platinum gallium antimonide (PtGaSb) in F-43m was studied in r2SCAN, where its interband part of Im ε(ω) at a photon energy of 3 eV equals 19 and its interband part of Im ε(ω) at a photon energy of 5 eV equals 7.9.

Cs3TeO4Cl in P-43m was studied in r2SCAN+rVV10, where its ΔE_hull equals 78 meV per atom, its cohesive energy (E_coh) equals 3.62 eV per atom, its crystal density equals 3.93 g/cc and its formation energy with SOC equals -1.667 eV per atom.

Within r2SCAN, NiPSe in P21/c is found to have an average QTAIM atomic volume of Ni of 10.9 Å³, an average QTAIM atomic volume of P of 16.6 Å³ and an average QTAIM atomic volume of Se of 20.4 Å³.

Within r2SCAN, intermetallic Mg15Sn in P-6m2 is found to have a shortest Mg–Mg distance of 3.15 angstrom and a Mg–Sn nearest-neighbor distance of 3.17 angstrom.

Within r2SCAN, niobium iridium gallium antimonide (Nb2Ir2GaSb) in I-42d is found to have an electron effective mass of 0.31 mₑ.

Mo2NbSe4S2 in R3m was studied in r2SCAN+rVV10, where its band center ε_3p − EF of occupied S states equals -3.20 eV.

intermetallic Ca2FeSn2 in C2/m was studied in r2SCAN (remark: metallic, and in good metals electrons carry most of the heat), where its K/G equals 1.49, its speed of longitudinal sound waves equals 4.47 km s⁻¹, its transverse sound velocity equals 2.66 km s⁻¹, its mean sound velocity vm equals 2.94 km s⁻¹, its θD equals 296 K and its minimum lattice thermal conductivity equals 0.62 W/m·K.

LaMgMnGe2 in I-4m2 was studied in r2SCAN, where its Js equals 0.40 T and its spin polarization at the Fermi level equals -18 %.